First-principles data

| crystal | space group | case | method | remark | mean transverse strain [%] |
|---|---|---|---|---|---|
| Ga3PSb2 | P3m1 | uniaxial strain ε = +2% along [11-20] | DFT (PBEsol) | - | -0.494 |
| MgHgS2 | R3m | uniaxial strain ε = -0.8% along [11-20] | DFT-LDA | - | 0.303 |
| CaOsO3 | I4/mcm | uniaxial strain ε = +0.75% along [110] | DFT (PBE) | - | -0.187 |
| Cs2AgCrCl6 | P-3m1 | -2% uniaxial strain along [11-20] | DFT (PBE) | - | 0.385 |
| MgZn3O4 | P3m1 | uniaxial strain ε = -3% along [0001] | DFT (PBEsol) | - | 1.004 |
| NaRuO2 | R-3m | -4.5% uniaxial strain along [0001] | DFT (PBE) | - | 1.787 |
| Ga5AlPAs5 | P3m1 | uniaxial strain ε = +1.5% along [1-100] | DFT (PBE) | - | -0.307 |
| Sn6SiO8 | P63mc | -1% uniaxial strain along [0001] | DFT (PBE) | - | 0.236 |
| In3GaTeSe3 | P3m1 | uniaxial strain ε = -1.2% along [1-100] | PBE+D3(BJ) | - | 0.338 |
| HgBa2CuO4 | P4/mmm | uniaxial strain ε = +1.5% along [100] | DFT (PBEsol) | doubtful | -0.423 |
| lead hafnate | P4mm | uniaxial strain ε = -1.6% along [001] | DFT (PBEsol) | - | 0.449 |
| ZrSn3S8 | R-3m | -2% uniaxial strain along [0001] | DFT (PBE) | - | 0.396 |
| Pt2SnTe6 | P-3m1 | -3% uniaxial strain along [1-100] | PBE+D3(BJ) | - | 1.137 |
| wurtzite magnesium telluride | - | uniaxial strain ε = +1% along [1-100] | DFT (PBEsol) | - | -0.357 |
| Mn3CuAs2 | P4mm | uniaxial strain ε = +2.4% along [110] | DFT (PBEsol) | - | -0.615 |
| K4CdP2 | R-3m | uniaxial strain ε = +2% along [0001] | DFT-LDA | - | -0.398 |